Q: What does HISS + one-dimensional multiphonon theory with HSE06 coupling give for a N$_{i}$-Bi$_{Si}$ pair in Si (silicon) (net spin 1 μB at charge +1 and 0 μB at charge 0) (remark: from an extrapolated curve; such values missed their lab check badly, and real capture can be far faster)?
A: The hole-capture cross section of the 0 charge state at room temperature, direct multiphonon process is 7.9e-15 cm².